| Crystal | Method | Remark | Result |
|---|---|---|---|
| orthorhombic YCuS2 (100)/orthorhombic CaPtO3 (011) interface | r²SCAN+rVV10 with HSE06 band edges | - | valence offset (film less substrate) 1.18 eV; conduction offset (film less substrate) 0.72 eV |
| crystalline AuPt/amorphous HfO2 interface, interfacial oxygen 4.5 nm⁻² | r2SCAN | a learned potential made the glass | work function of the parted electrode 6.643 eV; unrelaxed work of separation 2.413 J/m² |